formula & space group & case & functional & result \\
\hline
intermetallic Ir$_2$NiCoAl$_4$ & Cmmm & - & r2SCAN+rVV10 & DOS within ~0.2 eV of E$_F$ 0.387 states/eV per atom \\
intermetallic CaNiGa$_6$ & P4/mmm & on the lattice of CaAuGa6 & PBEsol & DOS within ~0.2 eV of E$_F$ 0.387 states/eV per atom \\
SrInF6 & Fm-3m & on the lattice of CaInF6 & r2SCAN & DOS within ~0.2 eV of E$_F$ 1.847 states/eV per atom \\
intermetallic VNb$_2$Pt & P4$_2$/mmc & - & LDA & DOS within ~0.2 eV of E$_F$ 1.408 states/eV per atom; highest spin magnetic moment among all atomic sites 0.000 μ_B \\